First-principles data

formula  space group  case  method  result  observed
wurtzite CdO  -  wurtzite-type initial configuration  r²SCAN  lattice constant a 3.665 Å; lattice constant c 5.664 Å; density 6.473 g/cm³; mean distance to the nearest neighbour 2.200 Å; shortest distance from Cd to another atom 2.200 Å  CdO (Fm-3m): density 8.11 g/cm³ (crystalline)
HfCoGe  P4/nmm  -  BEEF-vdW  volume 15.5 Å³/atom  -